Simulation summary

Compound, Space group, Method, Remark, Formation energy [eV/atom]
BaLaGa2O6, Fm-3m, DFT-LDA, -, -2.6
rhombohedral Al2Mo3Nb3, R32, SCAN, -, -0.2
cubic InScLuMg, F-43m, DFT (PBEsol), -, -0.3
hexagonal Al3Nb2Hf2, P6/mmm, r2SCAN meta-GGA, -, -0.3
cubic MgSc2Ba, Fm-3m, HSE06 hybrid DFT, -, 0.4
triclinic K2SeSO8, P1, DFT-LDA, doubtful: it includes the strain energy of another functional's geometry, -1.5
tetragonal GaAg2BS4, I-4, PET-OMAD-S (machine-learned potential), -, -0.4
Ti2TaPb, P4/mmm, PET-OMAD-S (machine-learned potential), -, -0.1
Sn4SiGe3, R3m, HSE06 hybrid DFT, -, 0.1
In3Al2N4Sb, Imm2, HSE06 hybrid DFT, -, -0.2
triclinic SnZnCu2S3Se, P1, r2SCAN meta-GGA, -, -0.6
cubic ZnCuNiSc, F-43m, HSE06 hybrid DFT, -, -0.3